Formula; Symmetry; Method; First-neighbor distance r(Pd–Si) [Å]; First-neighbor distance r(Ba–Pd) [Å]
BaPd4Si4; I4/m; r²SCAN; 2.42; 3.25